- rhodium aluminide (RhAl) in Pm-3m, K diffusion via vacancies, substitutional on the Al site, paired with V_Al: r2SCAN QTAIM charge of K in the ground-state configuration 0.53 e, local magnetic moment on K in the most stable configuration 0 μ_B, defect relaxation volume in the ground state 6.9 Å3, minimum K-Rh distance in the ground state 2.63 Å, minimum K-Al distance in the ground state 3.02 Å
- K atom dissolved interstitially in amorphous ZnSnO3, total cell charge +1, mean over cells of the lowest-energy site: r2SCAN (remark: a learned potential made the glass) q_Bader(K) 0.81 e, total spin moment M_tot 0.0 μ_B
- dipalladium silicide (Pd2Si) in P-62m, K diffusion via vacancies, substitutional on the Pd site, paired with V_Pd: r2SCAN QTAIM charge of K in the ground-state configuration 0.69 e, local magnetic moment on K in the most stable configuration 0 μ_B, defect relaxation volume in the ground state 13.9 Å3, minimum K-Pd distance in the ground state 2.89 Å, minimum K-Si distance in the ground state 3.03 Å
- K substituting for Ta in amorphous Ta39Al14N47, averaged over the different sites: r2SCAN (remark: a learned potential made the glass) q_Bader(K) 0.64 e, atomic volume of K from Bader analysis 14.1 Å3, K magnetic moment 0 μ_B, nearest-neighbor distance of K 2.39 Å